[HSEsol] Ba2MgBi2 in Cmc21, (100) surface, 9.9 Å film (remark: doubtful: it includes the strain energy of another functional's geometry): surface energy = 0.7 J m-2
[r2SCAN] La4Ga2Al(10-11) in #166, 13.3 Å film: surface energy = 0.9 J m-2
[PBEsol] YPd2Au8(100) in #12, 21.6 Å film: surface energy = 1.3 J m-2
[PBEsol] Si3CGe2(11-20) in #156, 5.5 Å film: surface energy = 0.8 J m-2
[PBEsol] Ba2Mg2ScBi4(001) in #12, 21.6 Å film: surface energy = 0.4 J m-2
[PET-OMat-S (machine-learned potential)] Cd2Mn3O8(110) in #12, 10.0 Å film (remark: not the ground state): surface energy = 1.0 J m-2
[HSE06] Ag5In2Sn2(010) in #2, 5.1 Å film (remark: doubtful: it includes the strain energy of another functional's geometry): surface energy = 0.5 J m-2
[HSE06] BaAg2Bi2(100) in #129, 7.4 Å film (remark: doubtful: it includes the strain energy of another functional's geometry): surface energy = 0.5 J m-2
[HISS] Mg3VRh4(10-10) in #166, 6.2 Å film (remark: doubtful: it includes the strain energy of another functional's geometry): surface energy = 2.1 J m-2
[PBEsol] Ca2Zn3 in P4/mbm, (100) surface, 14.1 Å film: surface energy = 0.7 J m-2
[PBEsol] La2Ni in C2/m, (110) surface, 7.0 Å film (remark: doubtful: the cells may differ in a second way, such as a distortion that only some of them made, so their differences needn't come from the stated change): surface energy = 0.9 J m-2
[SevenNet-0 (machine-learned potential)] Y3RhPd2InSn2(010) in #38, 6.6 Å film: surface energy = 1.0 J m-2
[PBEsol] MgHg2S3 in Imm2, (010) surface, 6.1 Å film: surface energy = 0.3 J m-2
[r2SCAN+rVV10] Ir4Ni5(110) in #139, 11.0 Å film: surface energy = 3.1 J m-2
[PBEsol] FeTeO3F(001) in #14, 6.2 Å film (remark: not the ground state): surface energy = 0.8 J m-2
[HSE06] zirconium tetrafluoride(001) in #14, 7.7 Å film: surface energy = 0.5 J m-2
[LDA] Ti4Mo3(010) in #8, 7.9 Å film (remark: doubtful: it includes the strain energy of another functional's geometry): surface energy = 2.8 J m-2
[MACE-MPA-0 (machine-learned potential)] L12 VCo3(311), 6.3 Å film: surface energy = 2.9 J m-2
[HSE06] Sr2PdCuAs4(110) in #38, 7.9 Å film (remark: doubtful: it includes the strain energy of another functional's geometry): surface energy = 0.7 J m-2
[HSE06] Au8Al(100) in #12, 17.6 Å film (remark: doubtful: it includes the strain energy of another functional's geometry): surface energy = 1.0 J m-2
[optB88-vdW] In5Te2Se2S(11-20) in #160, 8.3 Å film (remark: doubtful: it includes the strain energy of another functional's geometry): surface energy = 0.3 J m-2
[PBEsol] ScTe4(100) in #124, 12.6 Å film: surface energy = 0.3 J m-2
[PBEsol] IrNi5Zn6(010) in #65, 18.3 Å film: surface energy = 1.8 J m-2
[PBEsol] dinickel boride(111) in #225, 8.3 Å film: surface energy = 2.1 J m-2